DFT results

Compound & Symmetry & System & Method & Atomic volume [Å3/atom] \\
\hline
Bi$_5$Sb$_3$ & R3m & +0.8% uniaxial strain along [11-20] & r2SCAN & 35.0 \\
Mo$_2$Te$_8$TiW & Pm & +3% biaxial strain in the (010) plane & PBE+D3(BJ) & 25.2 \\
ordered CoSi$_{0.25}$Ge$_{0.75}$ & R3 & +2% biaxial strain in the (0001) plane & PET-OMat-S (machine-learned potential) & 12.4 \\
O$_2$SnZn & R-3m & at 12 GPa & PBEsol & 11.6 \\